compound, method, remark, result
dissociation of adsorbed RuI into adsorbed Ru and I on Ru(0001), harmonic transition-state theory on rev-vdW-DF2, this method missed its lab check on barriers; a pose with a barely broken bond is lower; an earlier saddle may be higher, log10 of the forward rate constant in s⁻¹ at 200 °C 12.2; log10 of the forward rate constant in s⁻¹ at 300 °C 12.2; log10 of the forward rate constant in s⁻¹ at 400 °C 12.2
the reaction Al(CH3)Cl* → Al(CH3)* + Cl* on Rh(111), harmonic transition-state theory on rev-vdW-DF2, this method missed its lab check on barriers; the saddle is mainly another motion than the bond's breaking, "log10 of the forward rate constant in s⁻¹ at 200 °C 10.9; log10 of the forward rate constant in s⁻¹ at 300 °C 11.2; log10 of the forward rate constant in s⁻¹ at 400 °C 11.3; 300 °C reverse rate constant per site at unit coverages, log10(k/s⁻¹) 9.7"
the reaction Mo((CH3)3CN)2* → Mo((CH3)3CN)* + (CH3)3CN* on Mo(110), harmonic transition-state theory on optB88-vdW//rev-vdW-DF2, the same calculation in rev-vdW-DF2 missed its lab check on barriers; a ligand is bound by another atom than usual; the saddle is mainly another motion than the bond's breaking, log10 of the forward rate constant in s⁻¹ at 200 °C 8.5; log10 of the forward rate constant in s⁻¹ at 300 °C 9.4; log10 of the forward rate constant in s⁻¹ at 400 °C 10.0
elementary step SiH3Cl* + * → SiH2Cl* + H* on tetragonal WSi2(112) with Si termination, harmonic transition-state theory on rev-vdW-DF2, this method missed its lab check on barriers; the saddle is mainly another motion than the bond's breaking, "log10 of the forward rate constant in s⁻¹ at 200 °C 9.0; log10 of the forward rate constant in s⁻¹ at 300 °C 9.4; log10 of the forward rate constant in s⁻¹ at 400 °C 9.6; 300 °C reverse rate constant per site at unit coverages, log10(k/s⁻¹) -0.1; base-10 logarithm of the reactive sticking coefficient at 300 °C -2.9"